Calculated properties

formula; symmetry; system; functional; remark; result
La6RuTe5; C2/m; -; PBEsol; -; volume per atom 31.8 A^3/atom
TaWMo3S10; Cm; sheet, 2 layers; rVV10; -; work function Φ 5.91 eV
CoPtNi3; I4mm; (110) surface plane, 3.6 Å film; MACE-MPA-0 (machine-learned potential); -; surface formation energy 2.06 J m⁻²
Mo2RuSe4; P-1; Te at the Se position (site 4 of 4), 1 in 16; TM; doubtful: it includes the strain energy of another functional's geometry; substitution energy 0.59 eV
β-cristobalite silicon dioxide; I-42d; Re at the Si position, 1 in 16; r2SCAN+D3(BJ)-ATM; -; "M_tot per cell 1 μB; largest atomic spin magnetic moment 0.543 μB"
In3P2As; Pm; neutral In self-interstitial, 24-atom cell, from the pure elements; PBEsol+D3(BJ); doubtful: it includes the strain energy of another functional's geometry; formation energy E_f 2.57 eV
Sr2Zn4AlSn3; C222; In substituting for Zn (site 2 of 3), 1 in 12; MVS; -; D(E) averaged from about 0.4 eV below to about 0.4 eV above EF 0.192 states/eV per atom
Ba2RuFeO6; Fm-3m; F at the O position, 1 in 24; r2SCAN; "not the ground state; doubtful"; "D(E) averaged from about 0.4 eV below to about 0.4 eV above EF 0.165 states/eV per atom; spin polarization near the Fermi level -33.11 %; largest atomic spin magnetic moment 3.939 μB"
TiMo7; P4/mmm; neutral Mo-on-Ti antisite, 32-atom cell; r2SCAN; -; D(E) averaged from about 0.4 eV below to about 0.4 eV above EF 0.500 states/eV per atom
BaPd8P2; C2/m; neutral P vacancy, 33-atom cell; PBEsol; -; D(E) averaged from about 0.4 eV below to about 0.4 eV above EF 0.527 states/eV per atom
CsRb3Hg4; P1; -; PET-MAD-S 1.6 (machine-learned potential); -; "arithmetic mean of the Voigt and Reuss shear moduli 4.95 GPa; Young's modulus (Voigt–Reuss–Hill average) 12.54 GPa; maximum zone-centre phonon frequency ω_max of the modelled cell 75.94 cm⁻¹; Poisson's ratio (Voigt–Reuss–Hill average) 0.265; longitudinal wave velocity of the polycrystalline aggregate 1.638 km/s; polycrystalline transverse sound velocity 0.926 km/s"
TbPd2Ge2; I4/mmm; (100) surface plane, 8.4 Å film; PBEsol; -; calculated energy gap 0.00 eV